Simulation summary

Within optB88-vdW//rev-vdW-DF2, SiCl adsorbed on Si-terminated HfSi(210) (axes b < c < a) (remark: the same calculation in rev-vdW-DF2 missed its lab check; some starts fell apart, so it may be short-lived) is found to have an E_form (ref. SiH4(g), HCl(g), H2(g)) of -1.37 eV.

An O atom (bonded to 1 In and 2 Ga; to 2 In and 2 Ga without the defect; 3.88 Å from the defect) at interstitial H (charge +1; as a hydroxyl; nearest metals Ga at 2.5 Å, In at 2.6 Å, In at 2.6 Å, In at 2.9 Å and In at 2.9 Å) in a-In-Ga-O (cation ratio In:Ga = 1:2) was studied in r2SCAN meta-GGA (remark: not checked against measurements; a learned potential made the glass; includes a lasting rearrangement of the glass; without the cell's charged background, about 0.2 eV higher per unit of positive charge; with the core hole its sign may differ), where its initial-state chemical shift of the O 1s binding energy from its mean in the defect-free film equals 0.15 eV and its initial-state ΔBE(O 1s) vs. the same atom without the defect equals -0.19 eV.

rock-salt MgO with 6 Be for Mg in 16 formula units (lowest arrangement found, stress-free, space group P1, pseudocubic axes a ≤ b ≤ c) was studied in DFT-LDA (remark: the same calculation in PBEsol on the r2SCAN+rVV10 structure missed its lab check; the rock-salt cell is probably only metastable; the rock-salt cell is far from its ideal form), where its electronic dielectric constant along a equals 3.03, its relative permittivity at optical frequencies for E ∥ b equals 3.01 and its clamped-ion dielectric constant in the c direction equals 3.07.

the gas-phase reaction SeMe(NiPr2) → SeMe + NiPr2 was studied in PBE0-D3(BJ), where its Se-N bond length to the leaving ligand in the reactant equals 1.840 Å, its total Mayer-Wiberg bond order to the leaving ligand equals 0.94, its relaxed stretching force constant of the bond being broken equals 276 N/m, its q_Bader(leaving ligand) in the reactant equals -0.34 e and its vertical electronic dissociation energy (unrelaxed fragments) equals 232 kJ mol⁻¹.

Within r2SCAN-D4//ωB97X-D3(BJ), gaseous CF2ClI (name: chlorodifluoroiodomethane) (remark: this method's mean absolute error is over its lab check's limit) is found to have a vertical ionization potential of 10.00 eV.

Within rev-vdW-DF2, the reaction CoCp(CO)2* → Co(cyclo[CCHCHCHCH])(CO)2* + H* on Al/Co-terminated CoAl(110) (remark: this method missed its lab check; it probably has a faster way to split) is found to have a transition-state level on the energy profile, with the gas-phase reactant as zero of -2.65 eV.

A Ga atom (with a share of the trapped electrons; neighbours O at 1.83, 1.86 and 1.92 Å; nearest metal Ga at 2.40 Å; 1.61 Å from the defect) at an O vacancy holding one H (charge -1; as H on metal; the missing O was bonded to 3 Ga; nearest metals Ga at 1.6 Å, Ga at 1.8 Å, Ga at 2.1 Å, Ga at 3.4 Å and Ga at 3.6 Å) in amorphous mixed oxide of indium, gallium and zinc in the atomic proportions 1:3:2 was studied in HSE06 ΔSCF on r2SCAN geometries (remark: not checked against measurements; a learned potential made the glass; metals trap two of the electrons, and in HSE06 such forms are almost never as stable as charge +1; without the cell's charged background, about 0.2 eV higher per unit of positive charge), where its XPS chemical shift ΔEb of the Ga 2p level relative to its mean in the defect-free film equals -1.02 eV.

gaseous W(CO)2(NH3)⁺ (quartet, cation of: amminedicarbonyltungsten) was studied in PBE0-D3(BJ)//ωB97X-D3(BJ), where its ΔE_elec (doublet − quartet) equals 0.24 eV.

Within r2SCAN meta-GGA, cleavage on the (111) plane of Al3Sc in Pm-3m (L12 structure, cut between atomic planes 2.36 Å apart, with Al and Sc outermost on both sides) is found to have a cohesive stress at a rigid separation of 0.15 Å of 9.43 GPa, a cohesive stress at a rigid separation of 0.3 Å of 15.3 GPa, a cohesive stress at a rigid separation of 0.45 Å of 18.2 GPa, a cohesive stress at a rigid separation of 0.6 Å of 19.0 GPa, a cohesive stress at a rigid separation of 0.8 Å of 18.0 GPa and a cohesive stress at a rigid separation of 1.05 Å of 15.1 GPa.

Within ωB97M-V//r2SCAN+rVV10, WCl5 adsorbed on hydroxylated m-HfO2(-111), 2.3 terminal + 2.3 bridging OH nm⁻² (0.76 intact molecules per nm²) (remark: not checked against measurements; at best metastable, as a reacted form is lower in r2SCAN+rVV10; a bond of the surface opens) is found to have an adsorption energy (negative if bound) of -3.40 eV.

CH3C(O)CHCC* → CH2C(O)CHCC* + H* on the Si-terminated CoSi2(111) surface was studied in harmonic transition-state theory on r2SCAN+rVV10//rev-vdW-DF2 (remark: the same calculation in rev-vdW-DF2 missed its lab check on barriers), where its 300 °C reverse rate constant per site at unit coverages, log10(k/s⁻¹) equals 5.4.

Within r2SCAN+rVV10//rev-vdW-DF2, CCHCHCHCHC(ads) → CCHCHCHCC(ads) + H(ads) on TiSi(210) (Si termination, b < c < a setting) (remark: not checked against measurements) is found to have a reaction energy at infinite separation of the adsorbed species of 0.55 eV.

CO2 adsorbed on Ru/Si-terminated CsCl-type RuSi(110) was studied in rev-vdW-DF2, where its ΔZPE_ads equals 0.01 eV, its net charge of the adsorbed species by Bader analysis equals -0.05 e, its adsorption-induced work function shift Δφ for a surface area of 0.97 nm² per adsorbate equals -0.08 eV and its highest harmonic vibrational frequency of the adsorbate equals 2325 cm⁻¹.

Sc substituting for Al at the 180° domain wall on (10-10) in wurtzite AlN (IDB* in the zigzag orientation, +4% equibiaxial strain transverse to the polarization, 0 charge state, 94 Å² of boundary per defect) was studied in r2SCAN+rVV10 (remark: not checked against measurements), where its binding energy between defect and domain wall, Eb > 0 for attraction equals 0.164 eV and its absolute difference in defect energy between the two domains equals 0.000 eV.

A free-standing 1.43 nm thick (111) film of Au in Fm-3m (6 atomic layers, 300 K, current along [10-1]) was studied in r2SCAN meta-GGA (remark: not checked against measurements), where its ballistic conductance per unit width equals 16.9 G₀/nm, its area-normalized ballistic conductance equals 0.916 ×10¹⁵ S/m², its ratio of ballistic conductance per cross-sectional area to that of the bulk equals 1.02 and its σ/σ_bulk in the constant relaxation time approximation with τ = τ_bulk equals 0.983.

Within HSE06 on r2SCAN geometries, an O atom (bonded to 1 In, 1 Ga and 2 Zn; to 1 Ga and 2 Zn without the defect; 1.94 Å from the defect) at an O vacancy (charge +2; the missing O was bonded to 2 In and 1 Zn; nearest metals Zn at 2.0 Å, In at 2.1 Å, In at 2.3 Å, Zn at 2.7 Å and Zn at 3.1 Å) in a-InGaZnO4 (remark: such values missed their lab check; a learned potential made the glass) is found to have an oxygen-17 quadrupolar coupling C_Q of -2.26 MHz.

monoclinic SrCu2Sn2 intermetallic in C2/m (r2SCAN-relaxed structure, b < c < a) was studied in LAK + Boltzmann transport with a constant mean free path (remark: the same calculation in r2SCAN missed its lab check), where its Hall carrier density at 295 K from the absolute value of the average Hall coefficient equals 2.76 ×10²² cm⁻³ and its Hall mobility μH at 295 K per nanometer of mean free path equals 1.44 cm²/Vs.

Within HSE06 on r2SCAN geometries, an O atom (bonded to 3 Ga; 3.30 Å from the defect) at an O vacancy (charge 0; the missing O was bonded to 2 Ga; nearest metals Ga at 1.3 Å, Ga at 1.6 Å, Ga at 3.0 Å, Ga at 3.5 Å and Ga at 3.7 Å) in a-Ga2O3 (remark: such values missed their lab check; a learned potential made the glass; includes a lasting rearrangement of the glass) is found to have an oxygen-17 quadrupolar coupling C_Q of 3.84 MHz.

The reaction O-H* + Ru(EtCp)(dmpd) → O-Ru(dmpd)* + EtCpH (Ru(EtCp)(dmpd) = (2,4-dimethylpentadienyl)(ethylcyclopentadienyl)ruthenium) on Cu2O(100) with 5.6 bridging OH/nm² (model of native copper oxide) (surface cell area 1.43 nm²) was studied in HSE06-D3(BJ)//r2SCAN+rVV10 (remark: not checked against measurements), where its reaction energy from the separated reactants to the adsorbed products equals 0.41 eV, its ΔE, separated reactants → separated products equals 1.56 eV, its overall reaction energy, separated reactants to separated products (annealed surface) equals 1.26 eV and its desorption energy of the gaseous by-product equals 1.15 eV.

The H_{C} defect in 3C-CSi in F-43m (in the q = +3 charge state) was studied in HSE06 (partly with r2SCAN force constants) + T-matrix (remark: not checked against measurements; the defect's scattering is probably a little low; a weak resonance can come from the cell's size; from a small supercell, whose images affect the defect strongly; rough, as an atom is too loosely held to be harmonic), where its ν_res for phonon scattering equals 4.6 THz.

The reaction O-H* + Ru(EtCp)2 → O-Ru(EtCp)* + EtCpH (Ru(EtCp)2 = bis(ethylcyclopentadienyl)ruthenium) at a full inhibitor layer of 1,2,4-triazole (bound by triazole + OH* → C2H2N3* + H2O; 3.4 per nm²), less one molecule per cell, on a-SiO2 with an OH site density of 4.1 sites/nm² (cell footprint 1.45 nm², gas pressure set to 10 Pa) was studied in transition-state theory on rev-vdW-DF2//r2SCAN+rVV10 (remark: not checked against measurements; one patch of a glass that a learned potential made; the slab has a lower form; with estimated vibrations), where its log₁₀ of the net reaction rate per surface site (s⁻¹) at 150 °C, side reactions ignored equals -20.3, its log₁₀ of the net reaction rate per surface site (s⁻¹) at 250 °C, side reactions ignored equals -17.1 and its log₁₀ of the net reaction rate per surface site (s⁻¹) at 350 °C, side reactions ignored equals -14.8.

Within transition-state theory on r2SCAN+rVV10, bis(cyclopentadienyl)ruthenium adsorbed on pristine Mo(110) (cell footprint 1.12 nm², gas pressure set to 10 Pa) (remark: crowded by its periodic images; the adsorbed molecule has a nearly broken bond) is found to have a log10 of the equilibrium fractional coverage by the intact molecule at 250 °C, ignoring reactions of 0.0.

W at the Σ7 (21-30)[0001] symmetric tilt grain boundary in hcp Ru (substituting for Ru 2.7 Å from the boundary plane, one solute atom per 0.61 nm²) was studied in r2SCAN meta-GGA (remark: this method missed its lab check), where its solute segregation energy, referenced to a substitutional site in bulk Ru (negative values favour segregation) equals -0.23 eV.

Within GGA-PBEsol, Ir_5 cluster on 1L-MoSe2 (lowest-energy isomer identified, without surface reaction) (remark: the same calculation in r2SCAN+rVV10 missed its lab check; rests on an intact structure that is metastable against reacting with the surface) is found to have an energy per atom to break the cluster up completely into isolated adatoms on the surface of 1.54 eV, an energy required to detach a single atom from the cluster onto the bare surface as an isolated adatom of 2.26 eV and a fragmentation energy into adsorbed clusters of 3 and 2 atoms of 4.01 eV.

gaseous As(NMe2) (name: (dimethylamido)arsenic) was studied in PBE0-D3(BJ)//ωB97X-D3(BJ) (remark: not checked against measurements), where its vertical photodetachment energy of the anion equals 0.81 eV.

the elementary step MoO2Br* → MoO2* + Br* on Si-terminated MoSi2(10-11) (hexagonal phase) was studied in harmonic transition-state theory on RPBE//rev-vdW-DF2 (remark: the surface itself rearranges), where its 300 °C reverse rate constant per site at unit coverages, log10(k/s⁻¹) equals 7.9.

An O atom (bonded to 2 In and 2 Zn; 2.64 Å from the defect) at an O vacancy (charge 0; the missing O was bonded to 2 In and 3 Zn; nearest metals Zn at 2.0 Å, In at 2.0 Å, Zn at 2.1 Å, In at 2.2 Å and Zn at 2.5 Å) in a-In-Zn-O (cation ratio In:Zn = 1:2) was studied in LAK on r2SCAN geometries (remark: such values missed their lab check; a learned potential made the glass; it may ionize in a larger cell), where its oxygen-17 quadrupolar coupling C_Q equals -2.02 MHz.

The Au_{Ga} defect in hexagonal GaN (spin state with total moment 3 μB for defect charge +1 and 2 μB for defect charge 0) was studied in r2SCAN meta-GGA (remark: such barriers missed their lab check, and real ones can be far lower), where its Marcus-theory energy barrier to electron capture, initial charge +1 equals 1.44 eV and its Marcus activation energy for hole capture by the defect in charge state 0 equals 0.00 eV.

Within one-shot HSE06 on r2SCAN+rVV10 orbitals and geometries, an unsupported (100) nanosheet comprising 6 cationic layers of orthorhombic Pca21-ZrO2 (polar axis c, 1×2 cell, bare, doped with 2 N for O and 1 O vacancy per 51 Å² cell, dopants in the outermost cation layer) (remark: not checked against measurements; the doped film is only metastable; the k-mesh can miss a band edge) is found to have an ionization energy (IE) on the side nearer the dopant atoms of 7.28 eV, an E_vac − E_VBM at the far surface of 7.86 eV, a depth of the conduction band minimum below the vacuum level of the face near the dopants of 3.00 eV, an electron affinity (E_vac − EC), far face of 3.58 eV and a computed band-gap energy (counting any surface states) of 4.28 eV.

the reaction CH3CH2CH2* → CH3CHCH2* + H* on N/Ti-terminated TiN(100) was studied in harmonic transition-state theory on rev-vdW-DF2 (remark: this method missed its lab check on barriers), where its decadic logarithm of the forward rate coefficient in s⁻¹ at 200 °C equals 3.0, its decadic logarithm of the forward rate coefficient in s⁻¹ at 300 °C equals 4.8, its decadic logarithm of the forward rate coefficient in s⁻¹ at 400 °C equals 6.0 and its 300 °C reverse rate constant per site at unit coverages, log10(k/s⁻¹) equals 9.3.

gaseous AlS (name: aluminium monosulfide) was studied in binary-encounter-Bethe (BEB) theory on Hartree-Fock orbitals with an ωB97M-V threshold (remark: not checked against measurements), where its total electron ionization cross section at 10 eV equals 0.378 Å², its total electron ionization cross section at 12 eV equals 1.56 Å², its total electron ionization cross section at 15 eV equals 3.31 Å², its total electron ionization cross section at 20 eV equals 5.40 Å², its total electron ionization cross section at 30 eV equals 7.45 Å² and its total electron ionization cross section at 50 eV equals 8.30 Å².

the reaction Ti(N(CH3)2)2* → Ti(N(CH3)2)* + N(CH3)2* on Si-terminated C54-TiSi2(111) was studied in r2SCAN+rVV10//rev-vdW-DF2 (remark: this method puts whole depositions too far uphill), where its reaction energy at infinite separation of the adsorbed species equals -0.11 eV.